Simulation summary

According to r²SCAN+U, cubic NaBa₄U₃O₁₂ (Im3̄m, #229) has a mean Bader charge (Na) of 0.88 e, a mean Bader charge (Ba) of 1.62 e, a mean Bader charge (U) of 2.74 e and a mean Bader charge (O) of -1.30 e. At the r²SCAN level, hexagonal RuB (ruthenium monoboride) (P6₃/mmc, #194) shows a mean Bader charge (Ru) of 0.09 e and a mean Bader charge (B) of -0.09 e.